Simulation summary

DFT (r2SCAN) predicts that tetragonal ordered Ga0.2Al0.8As0.4Sb0.6 [I-4m2, no. 119] has an average volume per atom of 26.8 Å³/atom.